Computed values

Formula & Symmetry & System & Method & Result \\
\hline
C$_{10}$H$_{4}$Bi$_{2}$S$_{2}$ & P2$_{1}$/c, #14 & - & HSE06+D3(BJ) & density of states within about 0.4 eV of the Fermi level 0.070 states/eV per atom \\
Al$_{4}$CoU & P-62m, #189 & uniaxially strained by +3% along [0001], zero transverse strain & DFT-PBEsol & density of states within about 0.4 eV of the Fermi level 1.188 states/eV per atom; spin polarisation near the Fermi level 47.94 %; largest spin moment on one atom 1.500 μB; energy relative to the unstrained cell 9.178 meV/atom; uniaxial stress, positive in tension 5.928 GPa \\